Computed values

| crystal | symmetry | functional | mean electron mass [electron masses] |
|---|---|---|---|
| Au2AlBSe4 | I-4 | hybrid DFT (HSE06) | 0.12 |